Simulation summary

Formula  Space group  Method  Result  measured
ordered Cd₀.₂₅Zn₀.₇₅O  No. 156  r2SCAN  D_calc 6.04 g/cm3; decomposition energy ΔE_d (compound minus competing phases) 56 meV/atom; E_coh 3.59 eV/atom  -
Sr₅Sn₃  No. 140  r2SCAN  D_calc 4.33 g/cm3; decomposition energy ΔE_d (compound minus competing phases) 4 meV/atom; E_coh 3.10 eV/atom; total density of states (TDOS) at E_F 0.17 per eV per atom  -
Sc₂TlP  No. 166  r2SCAN+rVV10  D_calc 6.21 g/cm3; decomposition energy ΔE_d (compound minus competing phases) 0 meV/atom; E_coh 4.63 eV/atom; total density of states (TDOS) at E_F 0.51 per eV per atom  -
polonium(IV) oxide  No. 225  r2SCAN  D_calc 9.87 g/cm3; decomposition energy ΔE_d (compound minus competing phases) 73 meV/atom; E_coh 3.63 eV/atom  density = 8.9 g/cm³ (cubic, 298 K)
Sc₂OsAl  No. 123  r2SCAN  D_calc 7.12 g/cm3; decomposition energy ΔE_d (compound minus competing phases) -5 meV/atom; E_coh 5.50 eV/atom; total density of states (TDOS) at E_F 0.33 per eV per atom  -
HgCdTeSe  R3m  r2SCAN+rVV10  D_calc 6.83 g/cm3; decomposition energy ΔE_d (compound minus competing phases) 41 meV/atom; E_coh 2.22 eV/atom  -
TaBSe  No. 166  r2SCAN+rVV10  D_calc 9.97 g/cm3; decomposition energy ΔE_d (compound minus competing phases) -36 meV/atom; E_coh 6.66 eV/atom; total density of states (TDOS) at E_F 0.16 per eV per atom  -
CaNiSi₃  No. 107  r2SCAN  D_calc 3.82 g/cm3; decomposition energy ΔE_d (compound minus competing phases) 13 meV/atom; E_coh 4.64 eV/atom; total density of states (TDOS) at E_F 0.27 per eV per atom  -